First-principles data

| compound | symmetry | system | theory | result |
|---|---|---|---|---|
| PdIrNi2Ge2 | P-6m2 | - | MS-B86bl | electronic DOS in a window of about ±0.2 eV centered on the Fermi energy 0.614 states/eV per atom |
| TiWCo₂Si₄ | P2/m | - | PBEsol | electronic DOS in a window of about ±0.2 eV centered on the Fermi energy 0.611 states/eV per atom; highest spin magnetic moment among all atomic sites 0.135 μB |
| L10 AuCu | P4/mmm | -4.5% biaxial strain in the (100) plane, other dimensions held | optB88-vdW | electronic DOS in a window of about ±0.2 eV centered on the Fermi energy 0.280 states/eV per atom; avg. Fermi velocity vF 11.30 10⁵ m/s; E_strained − E_unstrained 67.88 meV/atom; mean in-plane normal stress in the tension-positive convention -17.68 GPa |
| Sc₅RhAg₄ | P4/mmm | in the Sc₅RhZn₄ lattice | r²SCAN | electronic DOS in a window of about ±0.2 eV centered on the Fermi energy 0.686 states/eV per atom |